First-principles data

Task: estimate the HSE06 ΔSCF on r2SCAN+rVV10 geometries result for a Hf atom (bonded to 4 Cl, and to O of the surface) of intact adsorbed HfCl4 on pristine MgO (100) facet (coverage 0.71 per nm²) (remark: not checked against measurements; a bond of the surface opens; less sure, as electrons probably drifted into a level that the hole pulls down; less sure for a transition metal in a compound).
Answer: XPS chemical shift of Hf 4f7/2 vs. Hf bonded to 4 Cl in HfCl<sub>4</sub>(g) -2.48 eV

Q: What does HSE06 on r2SCAN+rVV10 geometries give for non-polar orthorhombic (Pbcn) HfO2 with In on 12.5% of the cation sites and compensating vacancies on 3.12% of the O sites (stress-free, one quasi-random Hf28In4O62 cell) (remark: not checked against measurements)?
A: The E − E_Pca2_1 is 12.4 meV per formula unit.

Task: estimate the r²SCAN result for the Al adatom on Al-terminated θ-CuAl2(110) (top atoms shifted to the lowest form found in the cut's own cell) (remark: this method missed its lab check on pure metals' adatoms).
Answer: diffusion barrier E<sub>m</sub> along [1-11] 0.66 eV, Q<sub>∥</sub> (E<sub>f</sub> + E<sub>m</sub>) for diffusion parallel to [1-11], stoichiometric crystal at 300 °C 1.08 eV, barrier height for migration crosswise to [1-11] 0.44 eV and activation energy for diffusion perpendicular to [1-11] (formation + migration), stoichiometric crystal at 300 °C 0.87 eV

Q: What does PBE0-D3(BJ) give for the gas-phase reaction NbF4 → NbF3 + F (remark: not checked against measurements; a ground state's spin is unsure)?
A: The molar enthalpy of reaction at 298 K is 544.5 kJ/mol and the reaction entropy at 298 K and 1 bar is 147 J/(mol K).

Task: estimate the r²SCAN result for B replacing Si at the Σ5 (310) symmetric tilt boundary about [001] in fluorite-structured CoSi<sub>2</sub> (one solute atom per 0.89 nm²) (remark: not checked against measurements).
Answer: E<sub>seg</sub> at the most stable segregation site, relative to a substitutional site in bulk CoSi<sub>2</sub> (negative if bound) -1.99 eV

Task: estimate the CCSD(T)//ωB97X-D3(BJ) result for the gas-phase dissociative electron attachment e⁻ + TaH2 → TaH⁻ + H (remark: not checked against measurements; a ground state's spin is unsure).
Answer: thermochemical threshold E<sub>th</sub>(0 K) 1.89 eV

Task: estimate the optB88-vdW//rev-vdW-DF2 result for splitting of CHNH* into co-products CH* and NH* on the (10-11) face of ruthenium (remark: the same calculation in rev-vdW-DF2 missed its lab check).
Answer: activation energy (E<sub>a</sub>) relative to the adsorbed reactant state 1.10 eV

Q: What does rev-vdW-DF2 give for an adlayer of iPr-amd on Si-terminated NiSi2(111) (1.54 nm² cell, iPr-amd: N,N'-diisopropylacetamidinate)?
A: The work function Φ at 2.6 nm⁻² is 4.53 eV and the average QTAIM (Bader) charge per adsorbate at 2.6 nm⁻² is -0.76 e.